We ran DFT (r2SCAN) on Pd8AgAl2 [#71] and found that its mean Bader charge (Pd) is -0.49 e, its mean Bader charge (Ag) is 0.11 e and its mean Bader charge (Al) is 1.91 e.
We ran DFT (r2SCAN) on Sc5Pd4Au [#123] and found that its mean Bader charge (Sc) is 1.61 e, its mean Bader charge (Pd) is -1.61 e and its mean Bader charge (Au) is -1.62 e.
When K3Tl2O4 [#15] is calculated with DFT (r2SCAN), the mean Bader charge (K) is 0.82 e, the mean Bader charge (Tl) is 1.13 e and the mean Bader charge (O) is -1.18 e.
We ran DFT (r2SCAN) on Hf5MnRh4 [P4/mmm] and found that its mean Bader charge (Hf) is 1.51 e, its mean Bader charge (Mn) is -1.12 e and its mean Bader charge (Rh) is -1.61 e.
When KCuCrSe2S [#11] is calculated with DFT (r2SCAN), the mean Bader charge (K) is 0.82 e, the mean Bader charge (Cu) is 0.42 e, the mean Bader charge (Cr) is 1.34 e, the mean Bader charge (Se) is -0.80 e and the mean Bader charge (S) is -0.98 e.
We ran r2SCAN+rVV10 on AgBiP2Se6 [R-3] and found that its mean Bader charge (Ag) is 0.36 e, its mean Bader charge (Bi) is 1.15 e, its mean Bader charge (P) is 0.42 e and its mean Bader charge (Se) is -0.39 e.
We ran DFT (r2SCAN) on Ca6Cu2Ag [Immm] and found that its mean Bader charge (Cu) is -1.83 e and its mean Bader charge (Ag) is -2.29 e.
When K2(BF4)F2 [#8] is calculated with DFT (r2SCAN), the mean Bader charge (K) is 0.92 e, the mean Bader charge (B) is 2.51 e and the mean Bader charge (F) is -0.72 e.
When KCuMgSe2 [#13] is calculated with r2SCAN+rVV10, the mean Bader charge (K) is 0.83 e, the mean Bader charge (Cu) is 0.20 e, the mean Bader charge (Mg) is 1.64 e and the mean Bader charge (Se) is -1.34 e.
We ran DFT (r2SCAN) on ZrTiPt [#38] and found that its mean Bader charge (Zr) is 1.27 e, its mean Bader charge (Ti) is 0.57 e and its mean Bader charge (Pt) is -1.84 e.
We ran r2SCAN+rVV10 on Ba2AgGaS4 [#14] and found that its mean Bader charge (Ag) is 0.37 e, its mean Bader charge (Ba) is 1.50 e, its mean Bader charge (Ga) is 1.28 e and its mean Bader charge (S) is -1.16 e.
We ran r2SCAN+rVV10 on EuBi2 [#141] and found that its mean Bader charge (Eu) is 1.26 e and its mean Bader charge (Bi) is -0.63 e.
When BaLa4Cu5O12 [#83] is calculated with r2SCAN+U, the mean Bader charge (Ba) is 1.58 e, the mean Bader charge (La) is 2.12 e, the mean Bader charge (Cu) is 1.07 e and the mean Bader charge (O) is -1.28 e.
We ran DFT (r2SCAN) on Ba4ZrTi3O12 [I4mm] and found that its mean Bader charge (Ba) is 1.58 e, its mean Bader charge (Zr) is 2.61 e, its mean Bader charge (Ti) is 2.31 e and its mean Bader charge (O) is -1.32 e.
When RuSbAs [#14] is calculated with DFT (r2SCAN), the mean Bader charge (Ru) is -0.19 e, the mean Bader charge (Sb) is 0.40 e and the mean Bader charge (As) is -0.21 e.
We ran DFT (r2SCAN) on NaAtO3 [#62] and found that its mean Bader charge (Na) is 0.88 e, its mean Bader charge (At) is 2.65 e and its mean Bader charge (O) is -1.18 e.